Computed values

[r²SCAN+rVV10] AgIn5Te8 (F-43m): Te 5s-band center vs. EF (occupied states) = -10.79 eV, Te 5p orbital occupancy per atom = 4.4, Te 5p-band center vs. EF (occupied states) = -2.18 eV
[r²SCAN+rVV10] NaCdSe (P-1): Cd 4d orbital occupancy per atom = 10, cadmium 4d band centre (filled states only, valence band top at zero) = -8.50 eV, Se 4p orbital occupancy per atom = 5.3, selenium 4p band centre (filled states only, valence band top at zero) = -2.46 eV
[r2SCAN meta-GGA] VRuRhGa (F-43m): lightness in the CIE L*a*b* color space = 80, a* value = 1, color parameter b* = 1, C* value in CIELAB color space = 1
[GW (G₀W₀@r²SCAN)] Zn3BeS4 (R3m): computed band gap Eg = 4.2 eV
[r2SCAN meta-GGA] Zr3NiRhAuAl3 (P-6): bulk modulus B = 150 GPa
[r2SCAN meta-GGA] Na2CdTiF8 (Cmmm): volume = 14 A^3/atom
[r2SCAN meta-GGA] BiCm3Ru4O14 (C2): energy above the hull (EAH) = 10 meV per atom, atomisation energy per atom = 5.59 eV atom⁻¹, crystallographic density Dx = 9.47 g/cm^3, total moment μ_tot = 0.00 μB per formula unit, formation enthalpy with spin-orbit coupling = -1.987 eV atom⁻¹
[r²SCAN+rVV10] NaCuCl4 (P21/c): volume = 23 A^3/atom
[HSE06 hybrid DFT] Ra2CuWO6 (I4/mmm): computed band gap Eg = 3.4 eV
[r²SCAN + SOC] C6H4CdN2O4S3 (P212121): magnitude of the valence-band spin splitting = 0.00 meV, CB spin splitting = 1 meV
[HSE06 hybrid DFT] Cr2PaNpO8 (C2): computed smallest valence-to-conduction band separation at the same k-point = 2.97 eV
[r²SCAN+rVV10] Na5OI2Br (Immm): electron effective mass along the c axis = 0.32 m_0, effective mass of electrons along the crystallographic a axis = 0.35 m_0, electron mass parallel to the b-axis = 0.37 m_0
[r2SCAN meta-GGA] La2SnO5 (Pnma): zz component of the Sn electric-field-gradient tensor in its principal axis system = -6.60 ×10²¹ V/m², EFG asymmetry parameter η at the Sn site = 0.94
[r²SCAN+U] Na4ZnFeO6 (C2): electron density-of-states effective mass = 15 m_0, effective conduction band density of states (300 K) = 1.5e+21 cm^-3, energy separation to the next conduction band of the same spin = 1.01 eV, hole effective mass = 29 m_0, hole DOS effective mass = 20 m_0, NV (300 K) = 2.3e+21 cm^-3
[r2SCAN meta-GGA] YMnSi (P4/nmm): lightness in the CIE L*a*b* color space = 75, a* value = 1, color parameter b* = 4, C* value in CIELAB color space = 4
[r2SCAN meta-GGA] YCo2RhSi2 (Imma): real part of the dielectric function at 633 nm = -0.62, imaginary part of the dielectric function at 633 nm = 18
[r2SCAN meta-GGA] Sc2IrZn (P4/mmm): intraband plasma frequency = 4.49 eV, RMS Fermi velocity = 5.01 ×10⁵ m/s, resistivity–mean free path product (ρλ) = 12.8 ×10⁻¹⁶ Ω m², smallest principal plasma frequency = 4.10 eV, plasma frequency along the direction where it is highest = 4.68 eV, resistivity × MFP along the best axis = 11.7 ×10⁻¹⁶ Ω m²
[r²SCAN+rVV10 shifted to the HSE06 gap] MgBr2 (R-3m): zero-frequency electronic refractive index = 1.84, high-frequency relative permittivity = 3.38, refractive index at 589 nm = 1.87, long-wavelength Δn = 0.025, birefringence Δn at 589 nm = 0.028, Abbe number (νd) = 38
[r²SCAN+rVV10] C8H16N2O4 (P21): effective hole mass parallel to a = 3.2 m_0, effective mass of holes in the b direction = 27 m_0
[r2SCAN meta-GGA] W7Mo5 (C2/m): lightness in the CIE L*a*b* color space = 80, a* value = 0.00, color parameter b* = 2, C* value in CIELAB color space = 2
[r2SCAN meta-GGA] Sc5Au4In (P4/mmm): lightness in the CIE L*a*b* color space = 69, a* value = 5, color parameter b* = 2, C* value in CIELAB color space = 5
[r2SCAN meta-GGA] Ag9AlS6 (P1): rate of change of the band gap with pressure = 3.2 meV/GPa, computed derivative of the band gap with respect to ln V = -0.20 eV, computed direct-gap volume deformation potential aV = -0.10 eV, bulk modulus B = 63.1 GPa
[r²SCAN+U] CuPd2O4 (Fd-3m): N(EF) = 0.47 per eV per atom
[r2SCAN meta-GGA] CrPd9Ga2 (P4/mmm): N(EF) = 0.79 per eV per atom